Computed values

## wurtzite Al$_{0.67}$Sc$_{0.33}$N(0001) film sandwiched between two Pt(111) electrodes under short-circuit boundary conditions, 8 cation planes thick, ordered alloy with zigzag chains of the rarer cation, fcc Pt strained to fit the film, single domain, with 1 N added for each outermost cation at its top interface, polarized away from the top interface
r²SCAN+rVV10 results
remark: not checked against measurements; an interface reacted
out-of-plane polarization at the film center normalized to the bulk value: 99 %

## metal-ferroelectric-metal stack of (001)-oriented P4mm KNbO$_3$ and Ir(001) electrodes at zero bias, 17 cation planes thick, ending in NbO2, fcc Ir strained to fit the film, abrupt single-domain model
r²SCAN+rVV10 results
remark: not checked against measurements; carriers spilled into the film in r2SCAN+rVV10, so barriers and fields reflect a pinned band edge, not the interface
out-of-plane polarization at the film center normalized to the bulk value: 68 %

## tetragonal (P4mm) PbTiO$_3$(001) sandwiched between RuO$_2$-terminated SrRuO$_3$(001) electrodes under short-circuit conditions, ferroelectric thickness 9 cation layers, PbO terminal planes, cubic perovskite SrRuO$_3$ contacts strained to match the film, ideally abrupt interfaces, one domain
r²SCAN+rVV10 results
remark: not checked against measurements; the film is so thin that its interfaces distort its middle
out-of-plane polarization at the film center normalized to the bulk value: 33 %

## ferroelectric o-phase (Pca21) Hf$_{0.5}$Zr$_{0.5}$O$_2$ (001) layer between two grounded Mo (110) contacts, 8 cation planes thick, ordered alloy, bcc Mo strained to fit the film, abrupt single-domain model, polarization counted from cubic fluorite, with 1/2 O removed and 1/2 N added for each outermost cation at its top interface, polarized away from the top interface
r²SCAN+rVV10 results
remark: not checked against measurements
out-of-plane polarization at the film center normalized to the bulk value: 100 %

## wurtzite ZnO(0001) film sandwiched between O-terminated RuO$_2$(101) electrodes under short-circuit conditions, 8 cation planes thick, rutile RuO2 strained to fit the film, abrupt single-domain model
r²SCAN+rVV10 results
remark: not checked against measurements; carriers spilled into the film in r2SCAN+rVV10, so barriers and fields reflect a pinned band edge, not the interface
out-of-plane polarization at the film center normalized to the bulk value: 95 %

## metal-ferroelectric-metal stack of (001)-oriented P4mm PbTiO$_3$ and Pt(001) electrodes at zero bias, 9 cation planes thick, ending in TiO2, fcc Pt strained to fit the film, abrupt single-domain model
r²SCAN+rVV10 results
remark: not checked against measurements; the film is so thin that its interfaces distort its middle; a band edge is near the Fermi level in r2SCAN+rVV10, so carriers may spill into the film
out-of-plane polarization at the film center normalized to the bulk value: 80 %

## slab of hexagonal wurtzite GaN(0001) in contact on both sides with the (0001) surface of short-circuited titanium electrodes, 8 cation planes thick, hcp Ti strained to fit the film, single domain
r²SCAN+rVV10 results
remark: not checked against measurements; an electrode reconstructed; an interface reacted; carriers spilled into the film in r2SCAN+rVV10, so barriers and fields reflect a pinned band edge, not the interface
out-of-plane polarization at the film center normalized to the bulk value: 102 %

## a shorted capacitor of wurtzite GaN (0001) between Ni(111) electrodes, 8 cation planes thick, fcc Ni strained to fit the film, abrupt single-domain model
r²SCAN+rVV10 results
remark: not checked against measurements
out-of-plane polarization at the film center normalized to the bulk value: 101 %

## ferroelectric orthorhombic (Pca2_1) ZrO$_2$ (001) film sandwiched between short-circuited SrO-terminated SrVO$_3$(001) electrodes, 8 cation planes thick, cubic perovskite SrVO3 strained to fit the film, abrupt single-domain model, polarization counted from cubic fluorite
r²SCAN+rVV10 results
remark: not checked against measurements; the electrode is strained by up to 6.3%
out-of-plane polarization at the film center normalized to the bulk value: 113 %

## MFM capacitor at V = 0 (film: Pca21 Hf$_{0.5}$Zr$_{0.5}$O$_2$ (001), both electrodes: NbN (111) with Nb termination), t$_{FE}$ = 8 cation layers, ordered cations, B1-NbN strained to the FE lattice, abrupt monodomain model, P vs. cubic fluorite
r²SCAN+rVV10 results
remark: not checked against measurements; an electrode reconstructed
out-of-plane polarization at the film center normalized to the bulk value: 88 %

## ferroelectric o-phase (Pca21) Hf$_{0.5}$Zr$_{0.5}$O$_2$ (111) layer between two grounded Ru (0001) contacts, 6 cation planes thick, ordered alloy, hcp Ru strained to fit the film, abrupt single-domain model, polarization counted from cubic fluorite, with 1/2 O removed for each outermost cation at its top interface, polarized toward the top interface
r²SCAN+rVV10 results
remark: not checked against measurements
out-of-plane polarization at the film center normalized to the bulk value: 92 %

## short-circuited RuAl/BaTiO$_3$/RuAl (001) heterostructure with Ru-terminated RuAl and with BaTiO$_3$ in the tetragonal P4mm phase, 16 cation planes thick, ending in TiO2 below and BaO above, CsCl-type RuAl strained to fit the film, abrupt single-domain model, polarized away from the top interface
r²SCAN+rVV10 results
remark: not checked against measurements; the electrode is strained by up to 5.9%; carriers spilled into the film in r2SCAN+rVV10, so barriers and fields reflect a pinned band edge, not the interface
out-of-plane polarization at the film center normalized to the bulk value: 97 %

## a shorted capacitor of tetragonal (P4mm) BaTiO3 (001) between RuO2-ended SrRuO3(001) electrodes, 17 cation planes thick, ending in BaO, cubic perovskite SrRuO3 strained to fit the film, abrupt single-domain model
r²SCAN+rVV10 results
remark: not checked against measurements
out-of-plane polarization at the film center normalized to the bulk value: 62 %

## short-circuited capacitor of tetragonal P4mm BaTiO$_3$(001) with TiC(001) electrodes, 16 cation planes thick, ending in TiO2 below and BaO above, rock-salt TiC strained to fit the film, abrupt single-domain model, polarized away from the top interface
r²SCAN+rVV10 results
remark: not checked against measurements; the electrode is strained by up to 8.2%; carriers spilled into the film in r2SCAN+rVV10, so barriers and fields reflect a pinned band edge, not the interface
out-of-plane polarization at the film center normalized to the bulk value: 98 %

## metal-ferroelectric-metal stack of (001)-oriented P4mm BaTiO$_3$ and Rh(001) electrodes at zero bias, 17 cation planes thick, ending in TiO2, fcc Rh strained to fit the film, abrupt single-domain model
r²SCAN+rVV10 results
remark: not checked against measurements; carriers spilled into the film in r2SCAN+rVV10, so barriers and fields reflect a pinned band edge, not the interface
out-of-plane polarization at the film center normalized to the bulk value: 76 %

## ferroelectric o-phase (Pca21) Hf$_{0.5}$Zr$_{0.5}$O$_2$ (001) layer between two grounded W (110) contacts, sharp-interface monodomain model, 6 cation planes, ordered alloy supercell, W (bcc, Im-3m) strained to the film's in-plane cell, cubic fluorite reference for P
r²SCAN+rVV10 results
remark: not checked against measurements; the film is so thin that its interfaces distort its middle
out-of-plane polarization at the film center normalized to the bulk value: 108 %

## a shorted capacitor of polar (Pca21) ZrO2 (001) between V-ended VN(111) electrodes, 8 cation planes thick, rock-salt VN strained to fit the film, abrupt single-domain model, polarization counted from cubic fluorite
r²SCAN+rVV10 results
remark: not checked against measurements; the electrode is strained by up to 5.0%
out-of-plane polarization at the film center normalized to the bulk value: 107 %

## ferroelectric o-phase (Pca21) HfO$_2$ (001) layer between two grounded Mo (110) contacts, ferroelectric thickness 6 cation layers, mismatch strain applied to the bcc Mo metal, abrupt junctions, one domain, P referred to centrosymmetric cubic fluorite
r²SCAN+rVV10 results
remark: not checked against measurements; the film is so thin that its interfaces distort its middle
out-of-plane polarization at the film center normalized to the bulk value: 106 %

## a shorted capacitor of wurtzite Al0.75Sc0.25N (0001) between Zr(0001) electrodes, 8 cation planes thick, ordered alloy with zigzag chains of the rarer cation, hcp Zr strained to fit the film, single domain
r²SCAN+rVV10 results
remark: not checked against measurements; an interface reacted
out-of-plane polarization at the film center normalized to the bulk value: 103 %

## wurtzite AlN(0001) film sandwiched between Si-terminated CoSi$_2$(001) electrodes under short-circuit conditions, ferroelectric thickness 8 cation layers, mismatch strain applied to fluorite-phase CoSi$_2$, abrupt junctions, one domain
r²SCAN+rVV10 results
remark: not checked against measurements; an electrode reconstructed
out-of-plane polarization at the film center normalized to the bulk value: 102 %

## RuAl(110)/w-AlN(0001)/RuAl(110) heterostructure under short-circuit boundary conditions, 8 cation layers thick, CsCl-type RuAl strained to match the film, abrupt interfaces, single domain
r²SCAN+rVV10 results
remark: not checked against measurements; the electrode is strained by up to 6.2%; an electrode reconstructed
out-of-plane polarization at the film center normalized to the bulk value: 101 %

## wurtzite Al$_{0.75}$Sc$_{0.25}$N(0001) film sandwiched between N-terminated ZrN(111) electrodes under short-circuit conditions, 8 cation monolayers, zigzag-chain minority-cation order, rs-ZrN epitaxially strained to the film, single-domain state
r²SCAN+rVV10 results
remark: not checked against measurements; an electrode reconstructed; an interface reacted
out-of-plane polarization at the film center normalized to the bulk value: 97 %

## shorted capacitor of wurtzite Al0.67Sc0.33N (0001) on Pt(111) and under Al(111), 8 cation planes thick, ordered alloy with zigzag chains of the rarer cation, fcc Pt and fcc Al strained to fit the film, abrupt single-domain model, polarized away from the top interface
r²SCAN+rVV10 results
remark: not checked against measurements; an electrode reconstructed
out-of-plane polarization at the film center normalized to the bulk value: 106 %

## wurtzite Al$_{0.67}$Sc$_{0.33}$N(0001) film sandwiched between Si-terminated NiSi$_2$(111) electrodes under short-circuit conditions, 8 cation planes thick, ordered alloy with zigzag chains of the rarer cation, fluorite-type NiSi2 strained to fit the film, abrupt single-domain model
r²SCAN+rVV10 results
remark: not checked against measurements
out-of-plane polarization at the film center normalized to the bulk value: 100 %